First-principles data

At the r²SCAN ΔSCF level, a Hf atom (bonded to 5 O at 2.02 to 2.40 Å; 2.6 Å into the monoclinic HfO2(001) from the electrode's outer plane) in a stack of monoclinic HfO2(001) between TiN(111) electrodes (remark: atoms' shifts narrowly missed their lab check; one small model of the interface; a final state screened by an electron from the metal, up to 1 eV under the poorly screened one; the oxide's binding energies are probably too high) shows a ΔEB(Hf 4f) relative to HfF₄ vapor (solid referred to the Fermi level, vapor to the vacuum level) of -9.23 eV.
According to LAK ΔSCF on r²SCAN geometries, a Hf atom (bonded to 7 O at 2.06 to 2.76 Å; 4.0 Å into the amorphous HfO2 from the electrode's outer plane) in a stack of amorphous HfO₂ layer contacted on both sides by Pt(111) (remark: atoms' shifts narrowly missed their lab check; one small model of the interface; the stack has a lower, rebuilt form; the oxide's binding energies are probably too high) has a ΔEB(Hf 4f) relative to HfF₄ vapor (solid referred to the Fermi level, vapor to the vacuum level) of -9.15 eV.
According to r²SCAN ΔSCF, a Hf atom (bonded to 5 O at 2.07 to 2.56 Å and 1 N at 2.14 Å; bonded to the added N; 2.7 Å into the orthorhombic Hf0.5Zr0.5O2 from the electrode's outer plane that the polarization points away from) at N on O's site (1.4 Å outside the electrode's outer plane that the polarization points away from) in a stack of orthorhombic Hf0.5Zr0.5O2 between TiN(111) electrodes (remark: atoms' shifts narrowly missed their lab check; one small model of the interface; the stack's own moments are left out; a final state screened by an electron from the metal, up to 1 eV under the poorly screened one; the oxide's binding energies are probably too high) has a ΔEB(Hf 4f) relative to HfF₄ vapor (solid referred to the Fermi level, vapor to the vacuum level) of -9.10 eV.
At the r²SCAN ΔSCF level, a Hf atom (bonded to 4 O at 1.96 to 2.29 Å and 1 Ta at 3.16 Å; 3.0 Å into the monoclinic HfO2(001) from the electrode's outer plane) in a stack of monoclinic HfO₂(001) sandwiched between TaN(001) electrodes (remark: atoms' shifts narrowly missed their lab check; one small model of the interface; the stack has a lower, rebuilt form; a final state screened by an electron from the metal, up to 1 eV under the poorly screened one; the oxide's binding energies are probably too high) shows a ΔEB(Hf 4f) relative to HfF₄ vapor (solid referred to the Fermi level, vapor to the vacuum level) of -8.60 eV.
According to HSE06 ΔSCF, the mean line of the regular Hf atoms inside the amorphous HfO2 in a stack of HfO2/SiO2 on Si(110) (remark: one small model of the interface) has a difference of the Hf 4f binding energy from that of gaseous HfF4 (the solid's counted from the valence band maximum of Si, and the gas's from the vacuum level) of -8.82 eV.
According to LAK ΔSCF on r²SCAN geometries, a Hf atom (bonded to 5 O at 2.02 to 2.11 Å and 1 Ru at 2.82 Å; 2.7 Å into the amorphous HfO2 from the electrode's outer plane) in a stack of amorphous HfO₂ layer contacted on both sides by Ru(0001) (remark: atoms' shifts narrowly missed their lab check; one small model of the interface; the stack has a lower, rebuilt form; the oxide's binding energies are probably too high) has a ΔEB(Hf 4f) relative to HfF₄ vapor (solid referred to the Fermi level, vapor to the vacuum level) of -9.34 eV.
At the r²SCAN ΔSCF level, a Hf atom (bonded to 6 O at 2.04 to 2.25 Å; 3.1 Å into the amorphous HfO2 from the electrode's outer plane) in a stack of amorphous HfO₂ layer contacted on both sides by W(110) (remark: atoms' shifts narrowly missed their lab check; one small model of the interface; the stack has a lower, rebuilt form; the oxide's binding energies are probably too high) shows a ΔEB(Hf 4f) relative to HfF₄ vapor (solid referred to the Fermi level, vapor to the vacuum level) of -8.71 eV.
At the PBEsol ΔSCF on r²SCAN geometries level, a Hf atom (bonded to 5 O at 2.05 to 2.26 Å, 1 Al at 3.07 Å and 1 Ti at 3.16 Å; 2.1 Å into the amorphous HfO2 from the electrode's outer plane) in a stack of amorphous HfO₂ capacitor with Ti₃AlC(001) electrodes (remark: atoms' shifts narrowly missed their lab check; one small model of the interface; the stack's own moments are left out; a final state screened by an electron from the metal, up to 1 eV under the poorly screened one; the oxide's binding energies are probably too high) shows a ΔEB(Hf 4f) relative to HfF₄ vapor (solid referred to the Fermi level, vapor to the vacuum level) of -9.64 eV.